Computed values

At the HSE06+BSE level, CIF<sub>3</sub> (trifluoroiodomethane) (Cmc2<sub>1</sub>, No. 36) (biaxially strained by -0.75% in the (010) plane) shows an electron–hole binding energy of the lowest direct excitonic state of 2.401 eV and an energy of the first bright exciton of 3.785 eV.
According to HSE06+BSE, carbon tetrafluoride phase II has an electron–hole binding energy of the lowest direct excitonic state of 3.406 eV, an energy of the first bright exciton of 9.570 eV and a refractive index at 589 nm including excitonic effects of 1.337.